Calculated properties

amorphous ZrF<sub>4</sub> model, reaction Zr(C2H5)3* + F* + C2H6(g) → Zr(C2H5)4* + HF(g) at a top Zr atom (originally bonded to 6 F), 1.39 nm² cell by r²SCAN+rVV10 (remark: not checked against measurements; one site of one small amorphous model) -> reaction energy of the ligand uptake step 3.08 eV
LaCl<sub>3</sub>(10-10) surface, reaction La(CH3COO)* + Cl* + CH3COOH(g) → La(CH3COO)2* + HCl(g) at a top La atom (originally bonded to 8 Cl), 1.96 nm² cell by HSE06-D3(BJ)//r²SCAN+rVV10 (remark: not checked against measurements) -> reaction energy of the ligand uptake step -0.07 eV